We ran HSE03 on the (110) facet of Nb2MnPd (P4/mmm) (8.1 Å thick film) (remark: doubtful: it includes the strain energy of another functional's geometry) and found that its surface energy is 2.30 J/m2.
We ran rMS-RPBEl on the (10-10) facet of Sc6IrSb2 (P-62m) (13.2 Å thick film) (remark: doubtful: it includes the strain energy of another functional's geometry) and found that its surface energy is 0.97 J/m2.
We ran PET-MAD-S 1.6 (machine-learned potential) on the (11-20) surface of B2NP (R3m) (7.3 Å film) and found that its surface energy is 0.49 J/m2.
When the (100) facet of Sc2Co2Si (Immm) (7.5 Å thick film) is calculated with HSE06 (remark: doubtful: it includes the strain energy of another functional's geometry), the surface energy is 1.90 J/m2.
We ran PBEsol on the (100) surface of LaNi2SnP (P4/nmm) (8.5 Å film) and found that its surface energy is 1.20 J/m2.
We ran SG4 on the (100) facet of Pb7S5Se2 (P-1) (8.2 Å thick film) (remark: doubtful: it includes the strain energy of another functional's geometry) and found that its surface energy is 0.41 J/m2.
We ran LDA on the (100) facet of CdHgS2 (P-4m2) (14.5 Å thick film) (remark: doubtful: it includes the strain energy of another functional's geometry) and found that its surface energy is 0.44 J/m2.
We ran HSE06 on the (110) facet of D03 Ta3W (9.2 Å thick film) (remark: doubtful: it includes the strain energy of another functional's geometry) and found that its surface energy is 2.82 J/m2.